Calculated properties

TaNbC2 in R-3m was studied in linear response in r2SCAN, where its dimensionless e-ph coupling constant equals 0.92.
AgCrGeS4 in P2/m, #10 was studied in DFT-r2SCAN, where its E_form equals -0.54 eV atom⁻¹.
ClCsF2 in R-3m, #166 was studied in DFT-r2SCAN, where its clamped-ion permittivity ε∞ computed with the r2SCAN functional equals 2.40.
NaLaTiO4 in P4/nmm was studied in DFT-r2SCAN, where its E_form equals -3.24 eV atom⁻¹.
Measurements on FeSe2Tl (C2/m) find an ordered moment of 2.1 μB (for Fe, moment perpendicular to chain). Within DFT-r2SCAN, FeSe2Tl in I-42d, #122 is found to have a maximum on-site magnetic moment of 3.41 μ_B, a spontaneous magnetization of 0.00 T and an energy by which FM order is favored over the best competing order of -480.1 meV per magnetic atom.
Within DFT-r2SCAN, tetragonal MgO6Sr2W is found to have a calculated Kane energy at the minimum direct band gap of 0.00 eV.
Within DFT-r2SCAN, AgHg2ITe2 in Cm, #8 is found to have an E_form of -0.23 eV atom⁻¹.
As measured, CrFeO3 (R-3c) has a density of 5 g/cm³. CrFeO3 in R-3, #148 was studied in r2SCAN+U, where its ρ_calc equals 5.21 g/cm^3 and its energy relative to competing phases equals 5 meV per atom.